Compound & System & Method & Remark & Isotropic hyperfine constant a(²⁹Si) [MHz] & Axial component b of the ²⁹Si hyperfine tensor (A∥ = a + 2b) [MHz] \\
\hline
4H-SiC & Be replacing C (BeC), 4H polytype, charge +1, spin 3/2, on the quasi-cubic site of C, about C3v symmetry, nucleus: Si with 3 C at 1.85 Å and 1 Be at 2.11 Å, 2.11 Å from the atom with the most spin & DD-PBE0 on HSE06 geometries & this charge is never the stable one; the isotropic part lacks core polarization & -20.1 & -13.0 \\